Calculated properties

r2SCAN gives Ta₂Os in P-3m1 an enthalpy of formation of -0.37 eV/atom.

PBEsol predicts that La₂AgCu in P4/mmm (remark: without LO-TO splitting) has a maximum zone-center phonon frequency (no LO-TO splitting) of 118 cm-1.

PBEsol gives Li₂InGaTe₄ in I-4 a harmonic average of the effective mass of holes over crystal directions of 0.362 mₑ, a G_VRH of 11.35 GPa, a Young's modulus (Voigt–Reuss–Hill average) of 29.95 GPa, a c11 of 36.69 GPa and a c12 of 19.95 GPa.

r²SCAN+SOC gives AuGaSSe in I2₁2₁2₁ a V/N of 22.6 Å³ per atom.

PBEsol predicts that ZnAlPSe in R3m (+2.4% biaxial strain in the (0001) plane, other dimensions held) has a strain energy of 12.41 meV/atom and an average in-plane stress (tensile positive) of 3.990 GPa.

r²SCAN-L predicts that CaIn₂As₂ in R-3m has a calculated energy gap of 0.19 eV.

PBEsol+D3 gives K₂HOCl in P2₁/m a minimum optical phonon frequency ω_min at the Γ point (imaginary modes negative) of 58.02 cm-1.

MACE-MPA-0 (machine-learned potential) gives Zn₄TaPN₆ in Cm a minimum optical phonon frequency ω_min at the Γ point (imaginary modes negative) of 108.5 cm-1.

DD-PBE0 predicts that IBr in P21/c has a calculated minimum direct energy gap of 2.074 eV.

r2SCAN gives MoN₂ in P6₃/mmc (-2.4% axial strain in the [11-20] direction) a strain energy of 8.556 meV/atom and a σ (uniaxial, tension positive) of -12.02 GPa.

r2SCAN gives MgMn₂HgTe₄ in Pm (remark: not the ground state) an average nearest-neighbor distance at the 4-coordinate Mn site of 2.759 angstrom.

r²SCAN+rVV10 predicts that IrNiCuAl₃ in P4mm has a DOS within ~0.2 eV of EF of 0.206 states/eV per atom, an orientationally averaged unscreened plasma frequency of 4.543 eV, a Drude plasma frequency for light polarized in the basal plane of 5.073 eV, a c-axis Drude plasma frequency of 3.234 eV, a directionally averaged resistivity–mean free path product of 18.25 10⁻¹⁶ Ω m² and a ρλ figure of merit for basal-plane transport of 14.86 10⁻¹⁶ Ω m².